DFT results

Formula  Case  Method  Remark  log10 per-collision reaction probability (HPL, 100 °C)  log10 per-collision reaction probability (HPL, 200 °C)  log10 per-collision reaction probability (HPL, 300 °C)  log10 per-collision reaction probability (HPL, 400 °C)
gas-phase protolytic release of EtCpH from (EtCp)Rh(CO)2 by CH3CH2OH, leaving Rh(CH3CH2O)(CO)2  EtCpH: 1-ethylcyclopentadiene  transition-state theory with Eckart tunneling on ωB97M-V//ωB97X-D3(BJ)  this method missed its lab check on rates  -20.9  -17.5  -15.5  -14.1
gas-phase abstraction reaction between Cu(Me-amd) and NH2 producing Cu(CH3NC(CH2)NCH3) plus NH3  Me-amd: N,N'-dimethylacetamidinate  transition-state theory with Eckart tunneling on ωB97M-V//ωB97X-D3(BJ)  not checked against measurements; overstated, as the saddle lies below the reactants; the pair may be trapped as a complex  -5.3  -5.4  -5.5  -5.5